{"compound": "Ba2Sb2O2Se3", "space_group": "C2/m", "method": "r2SCAN+rVV10", "remark": "has imaginary modes; without LO-TO splitting", "top zone-centre optical mode [1/cm]": 618}